r²SCAN predicts that sulvanite Cu$_{3}$VS$_{4}$ has a ρ of 3.954 g/cm³, an average distance from each atom to its closest neighbor of 2.236 Å, a lattice parameter a of 5.376 Å and a mean S–neighbor distance (4 nearest neighbors) of 2.268 Å. Experiment gives it a density of 4 g/cm³ (sulvanite, specific gravity) and a = 5.398 Å (cubic).
r2SCAN+rVV10 gives a (0 1 0) slab of LiAg$_{3}$Ru$_{2}$O$_{6}$ (C2/m) (film thickness 13.3 Å) a D(E) averaged from about 0.2 eV below to about 0.2 eV above E$_{F}$ of 0.286 states/eV per atom, a near-E$_{F}$ spin polarization of -56.80 % and a largest single-site spin moment (m$_{max}$) of 1.250 Bohr magnetons.
PET-OMAD-S (machine-learned potential) predicts that HfZr$_{2}$ (P6/mmm) has a formation energy per atom of 0.0 eV/atom.
PBEsol predicts that a neutral P vacancy (V$_\text{P}$) (site 2 of 5) in ordered In$_{0.375}$Ga$_{0.625}$P (Amm2) (32 atoms per supercell) (remark: doubtful: the moment doesn't fit the electron count, so bands are partly filled on this k-mesh) has a net spin magnetic moment per cell of 0.851 Bohr magnetons and a largest single-site spin moment (m$_{max}$) of 0.077 Bohr magnetons.
r²SCAN gives a neutral Sc vacancy (site 1 of 3) in Y3Sc4InN8 (P-4m2) (32-atom cell, from the pure elements) an E$_{form}$ of 9.5 eV.
LDA predicts that a (0001) slab of NbMo$_{6}$ (R$\bar{3}$m) (film thickness 19.1 Å) (remark: doubtful: it includes the strain energy of another functional's geometry) has a surface energy per unit area of 3.6 J m⁻².
PET-OMat-S (machine-learned potential) gives Nb$_{4}$Sn$_{3}$ (I4/mmm) a shear modulus (VRH average) of 62.59 GPa, a Hill-averaged Young's modulus of 162.2 GPa, a second-order elastic constant C$_{11}$ of 202.7 GPa, a second-order elastic constant C$_{12}$ of 112.3 GPa, a second-order elastic constant C$_{13}$ of 87.06 GPa and a second-order elastic constant C$_{33}$ of 212.7 GPa.
HSE06 gives ordered SrCuSc$_{0.5}$Al$_{0.5}$N (Imma) a D(E) averaged from about 0.4 eV below to about 0.4 eV above E$_{F}$ of 0.199 states/eV per atom and a mixing enthalpy with respect to P4/nmm SrCuAlN and P4/nmm SrCuScN of 5.579 meV per atom.
HISS+SOC gives a (1 1 0) slab of BaSnNb$_{2}$O$_{8}$ (C2/m) (film thickness 10.0 Å) a calculated direct gap E$_{g}$,dir of 6.305 eV.
HSE06 gives a (1 0 0) slab of YNiGe$_{3}$ (Cmmm) (film thickness 8.1 Å) (remark: doubtful: it includes the strain energy of another functional's geometry) a surface energy per unit area of 1.2 J m⁻².
PET-OMAD-S (machine-learned potential) predicts that a neutral Au interstitial in Pd3Au12In (P4/mmm) (32-atom cell, from the pure elements) has an E$_{form}$ of 3.9 eV.
r²SCAN gives a (1 0 0) slab of Co$_{2}$Ge$_{3}$O$_{8}$ (C2/m) (film thickness 14.3 Å) (remark: doubtful: the cells may be in different spin or electronic states, so their differences needn't come from the stated change) an electron affinity (EA) of 3.9 eV.
WC gives LiCu$_{2}$AgCl$_{4}$ (I$\bar{4}$) a calculated band gap E$_{g}$ of 0.9 eV.
PBEsol predicts that Sr2ZnGa2 (C2/m) has a D(E) averaged from about 0.4 eV below to about 0.4 eV above E$_{F}$ of 0.618 states/eV per atom.
r²SCAN gives WTiO$_{4}$ (I4$_{1}$md) a lattice parameter a of 6.711 Å, a lattice parameter c of 5.791 Å, a ρ of 7.532 g/cm³, an average distance from each atom to its closest neighbor of 1.959 Å and a min. internuclear distance of 1.958 Å.
BLYP predicts that NiCu$_{6}$Zn (P4/mmm) has a D(E) averaged from about 0.4 eV below to about 0.4 eV above E$_{F}$ of 0.348 states/eV per atom.
PBEsol gives ordered Mg$_{0.4}$Zn$_{0.6}$S$_{0.2}$Te$_{0.8}$ (R3m) a K$_{0}$ of 48 GPa.
r2SCAN+SOC gives BaZn$_{2}$AlSn (I4mm) a D(E) averaged from about 0.4 eV below to about 0.4 eV above E$_{F}$ of 0.322 states/eV per atom.
optB86b-vdW gives Sr$_{2}$Ni$_{5}$PdSn (Cm) (remark: doubtful: it includes the strain energy of another functional's geometry) a mixing enthalpy with respect to C2/m Sr$_{2}$Pd$_{6}$Sn and C2/m Sr$_{2}$Ni$_{6}$Sn of 7.017 meV per atom.
r²SCAN predicts that TiCoCu$_{2}$ (Fmmm) has a K$_{0}$ of 185 GPa.
OFR2 gives iron monoboride (I4$_{1}$/amd) a magnetic moment per atom of 0.8 μB per atom. Measurements on FeB (Pnma) find a saturation moment per atom of 0.56 μB (extrapolated to 0 K).
HSEsol predicts that Ti at the Zr position (Ti$_\text{Zr}$) in ZrCuGe (Pnma) (1-in-8 replacement) has a D(E) averaged from about 0.4 eV below to about 0.4 eV above E$_{F}$ of 0.323 states/eV per atom.
vdW-DF3-opt1 gives a (1 0 1) slab of HfTa$_{2}$Ge$_{2}$ (P4/mbm) (film thickness 12.5 Å) a WF of 4.1 eV.
MACE-MPA-0 (machine-learned potential) predicts that a neutral N vacancy (V$_\text{N}$) (site 2 of 3) in In$_{8}$N$_{3}$P$_{2}$As$_{3}$ (Pm) (32-atom supercell, referenced to the pure elements) has an E$_{form}$ of 0.2 eV.